Simulation summary

Calculations on C4Na2O8Sn (C2/c) with HSE06 yield a theoretical lowest direct bandgap of 4.14 eV and a bandgap calculated with spin–orbit coupling (SOC) of 4.10 eV.

Calculations on O6Pb2SbY (C2/c) with HSE06 yield a theoretical lowest direct bandgap of 3.95 eV and a bandgap calculated with spin–orbit coupling (SOC) of 3.69 eV.

Calculations on C6N6O3 (P2_1) with HSE06 yield a theoretical lowest direct bandgap of 3.91 eV.

With HSE06, we obtain for AsInTe3 (P2_1/m) a theoretical lowest direct bandgap of 0.43 eV, a bandgap calculated with spin–orbit coupling (SOC) of 0.12 eV, a D_calc of 6.11 g cm⁻³ and an energy above the convex hull of competing phases of 51 meV atom⁻¹.

With HSE06, we obtain for F6GePd (R-3) a theoretical lowest direct bandgap of 4.36 eV.

With HSE06, we obtain for MgSO3 (magnesium sulphite) (Pnma) a theoretical lowest direct bandgap of 6.68 eV.

With HSE06, we obtain for La3FeO6 (Cmc21) a theoretical lowest direct bandgap of 4.73 eV.

With HSE06, we obtain for Fe2MgO6Pd (R3) a theoretical lowest direct bandgap of 2.83 eV, a D_calc of 5.52 g cm⁻³ and an energy above the convex hull of competing phases of 72 meV atom⁻¹.

Calculations on MnSnF6 (R-3) with HSE06 yield a theoretical lowest direct bandgap of 3.97 eV.

With HSE06, we obtain for Li8O6Ti (P6_3cm) a theoretical lowest direct bandgap of 6.01 eV.

With HSE06+D3, we obtain for C3H8ON2F (P1) a theoretical lowest direct bandgap of 6.80 eV, a D_calc of 1.48 g cm⁻³ and an energy above the convex hull of competing phases of 108 meV atom⁻¹.

Calculations on Al2O5V (Pnnm) with HSE06 yield a theoretical lowest direct bandgap of 2.82 eV.